First-principles data

With LAK with a full core hole on r²SCAN geometries, we obtain for an O atom (neighbours Ga at 1.87 Å (which has 4 O), Zn at 1.88 Å (4 O), Ga at 2.07 Å (5 O), Zn at 2.20 Å (4 O)) in amorphous InGaZnO4 with a low mass density of 5.53 g cm⁻³ (melt-quench model no. 2, without defects, 1 eV smearing, energy calibration from the experimental ZnO peak position) (remark: not checked against measurements; a learned potential made the glass) a peak cross-section of the O K-edge absorption (1st of 2 peaks) of 1.24 Mb and a peak cross-section of the O K-edge absorption (2nd of 2 peaks) of 0.54 Mb.